Simulation summary

With SOGGA, we obtain for Fe$_8$Pt (space group I4/mmm, #139) (no spin) a theoretical band gap of 0.0 eV.
Calculations on Na$_2$AlBSe$_4$ (space group I$\bar{4}$, #82) with r2SCAN+D3(BJ) yield a theoretical band gap of 3.4 eV.
Calculations on KTaO3 (space group Pm-3m) (-0.5% biaxial strain in the (110) plane) with r2SCAN-L yield a theoretical band gap of 2.3 eV. In the lab, unstrained KTaO3 (Pm-3m) shows a band gap of 3.42 eV.
Calculations on Ga2STe2 (space group Imm2) (+1.5% biaxial strain in the (100) plane, other dimensions held) with DSH yield a theoretical band gap of 2.7 eV.
Calculations on Li2PdAl (space group F-43m) with GW (G₀W₀@PBEsol) yield a theoretical band gap of 0.0 eV.
With hybrid DFT (HSE06), we obtain for CaHF (space group P4/nmm, #129) a theoretical band gap of 3.8 eV.
With PBEsol+D3(BJ), we obtain for CsBe$_4$Sb$_3$ (space group P4/mmm, #123) a theoretical band gap of 0.0 eV.
With DFT (r2SCAN), we obtain for MnTeS$_2$ (space group R$\bar{3}$m, #166) (-1% biaxial strain in the (0001) plane) a theoretical band gap of 0.0 eV.